DFT results

PdAuIn2 intermetallic (space group P-3m1), ε_biax = -3% in the (0001) plane by HSE06 (remark: without LO-TO splitting) → highest zone-center phonon frequency 161 cm-1
palladium nickel silicide PdNiSi2 (space group Cm) by MACE-MPA-0 (machine-learned potential) → formation energy -0.36 eV/atom
MgZnO2 (space group P-6m2) by r2SCAN → lattice constant a 3.472 Å, lattice constant c 4.276 Å, density 4.527 g/cm³, mean distance to the nearest neighbour 2.004 Å, shortest distance from Mg to its first shell of neighbours 2.004 Å, longest distance from Mg to its first shell of neighbours 2.138 Å
K2S2O5 (space group P2_1/m), ε_biax = -2.25% in the (001) plane by LDA → calculated smallest direct gap 3.487 eV
ScHfAu2 intermetallic (space group Fm-3m) by LAK (remark: doubtful: it includes the strain energy of another functional's geometry) → formation energy -0.53 eV/atom
Ga3Sb2 (space group P-3m1) by r2SCAN → resistivity times mean free path, ρλ (along c) 17.30 10⁻¹⁶ Ω m²
Pd5ZnSe (space group P4/mmm) by PET-OMat-S (machine-learned potential) (remark: without LO-TO splitting) → highest zone-center phonon frequency 210 cm-1
barium magnesium oxide BaMgO2 (space group P4/nmm) by PBEsol → lowest optical phonon at the zone centre (negative if imaginary) 81.70 cm⁻¹, mean electronic relative permittivity 4.026, long-wavelength refractive index (mean over directions) 2.006, birefringence (extraordinary less ordinary index) 0.069
copper cobalt chromium oxide Cu2CoCrO4 (space group C2/m), ε_biax = -1.2% in the (001) plane by r2SCAN (remark: doubtful: the result may have an error that comes from the set-up or the analysis) → highest zone-centre vibration of the computed cell 833.1 cm⁻¹
Tl2Al2SSe3 (space group P3m1) by PBEsol → lowest optical phonon at the zone centre (negative if imaginary) 31.43 cm⁻¹
Cu2GaAl2 intermetallic (space group P-3m1) by PBEsol → volume 14.5 Å³/atom
strontium magnesium arsenide SrMg5As4 (space group P-3m1) by r2SCAN → hole mass (harmonic mean over directions) 0.270 m_e